Computed values

Task: estimate the HSE06 result for monoclinic Lu3InSe6 (P2_1/m, No. 11).
Answer: computed energy gap 1.58 eV

Q: What does r2SCAN+U give for monoclinic V2WCl7 (Cm, No. 8)?
A: The computed energy gap is 1.93 eV.

Q: What does PBE give for rhombohedral LuBiBr6 (R3, No. 146)?
A: The computed energy gap is 3.62 eV.

Q: What does r2SCANh give for tetragonal LiAgFeF6 (P4_2nm, No. 102)?
A: The computed energy gap is 1.64 eV.